- V5Fe in P4/mmm: HSE DOS near E_F (about ±0.2 eV) 0.734 states/eV per atom
- MgAgSn in P63/mmc: optB86b-vdW (remark: doubtful) DOS near E_F (about ±0.2 eV) 0.428 states/eV per atom
- In2Al2PSb3 in R3m, -1% equibiaxial strain in (0001): LAK DOS near E_F (about ±0.2 eV) 0.028 states/eV per atom
- Mg3CuAl3Si2 in P-62m: rSCAN DOS near E_F (about ±0.2 eV) 0.275 states/eV per atom
- Mg3Y in Pm-3m: optB88-vdW DOS near E_F (about ±0.2 eV) 0.919 states/eV per atom, mean Fermi speed 4.414 10⁵ m/s
- Ti3InB in Pm-3m: GGA-PBEsol DOS near E_F (about ±0.2 eV) 0.707 states/eV per atom, isotropic shear modulus μ (Hill approximation) 99.48 GPa, Young's modulus E in the Hill approximation 239.6 GPa, c11 310.7 GPa, c12 47.29 GPa, c44 82.34 GPa
- TiMoSi4 in F222: HSE12s DOS near E_F (about ±0.2 eV) 0.204 states/eV per atom
- Cr2Ta2C3 in C2/m, +1% equibiaxial strain in (010): GGA-PBEsol DOS near E_F (about ±0.2 eV) 0.476 states/eV per atom, energy relative to the unstrained structure 3.783 meV/atom, average in-plane stress (tensile positive) 5.645 GPa